Computed values

With r2SCAN, we obtain for calcium incorporated on the scandium sublattice in bixbyite scandium(III) oxide (at the 8a Wyckoff position with 6 O nearest neighbours, average distance 2.12 Å) a Bader charge of the Ca atom in charge state +1 of 1.56 e and a Bader charge of the Ca atom in charge state -1 of 1.55 e.